First-principles data

Task: estimate the rev-vdW-DF2 result for the band of the Ru-O stretch of OH bonded to Ru (mixed with the Ru-O stretch of O bonded to Ru and Si; one mode per cell) at the reacting site after the step O-Ru(C5H5)* + H2O + H2O → O-Ru(OH)* + CpH + H2O (earlier: RuCp2 binds at O-H and loses Cp as CpH) on hydroxylated α-cristobalite SiO2(101) (single silanols, 4.9 OH/nm²) (1.6 nm² supercell) (remark: not checked against measurements; the product may have lower forms; less sure, as it couples to atoms that were held).
Answer: IIR per cell (E ⊥ surface) 4.9 km/mol